First-principles data

According to MS2, VMoGe<sub>4</sub> [Cmmm] (remark: doubtful: it includes the strain energy of another functional's geometry) has an alloy formation enthalpy from the I4/mmm parent compounds MoGe<sub>2</sub> and VGe<sub>2</sub> of -0.075 meV/atom.